Calculated properties

Task: estimate the PBEsol result for IrNi5(010) [No. 8] (7.6 Å film).
Answer: work function 4.75 eV

Q: What does MACE-MPA-0 (machine-learned potential) give for the (101) surface of VW4Si3 [I4/mcm] (6.4 Å film)?
A: The surface energy is 2.34 J/m².

Task: estimate the PBEsol result for a neutral Al vacancy in LaInAl [P-6m2] (36-atom cell).
Answer: density of states within about 0.4 eV of the Fermi level 0.601 states/eV per atom

Task: estimate the SOGGA result for a substitutional In impurity at the Cd site in As2CdRb2Sr [No. 115] (1 in 4).
Answer: theoretical widest gap near the Fermi level 0.321 eV and theoretical gap between filled and empty levels 0.000 eV